Formula & Symmetry & System & Theory & Result \\
\hline
HfTi$_4$Se$_{10}$ & No. 164 & neutral Va$_{\mathrm{Ti}}$ (site 2 of 2), supercell size: 45 atoms & GGA-PBEsol & electronic DOS in a window of about ±0.4 eV centered on the Fermi energy 0.416 states/eV per atom \\
Cu$_2$InAlO$_4$ & No. 164 & (10$\bar{1}$0) face, 10.6 Å thick & DFT-LDA & ionization potential 5.3 eV \\
SiGe & No. 62 & (001) face, H-passivated thin film, t = 6.8 Å & GGA-PBE & film thickness t between the outermost non-hydrogen atom centers 4.496 Å; shortest distance between non-H atoms 2.375 Å \\
NbWTe₄ & Pmn2₁ & - & PBE+D3(BJ) & formation energy -0.3 eV atom⁻¹ \\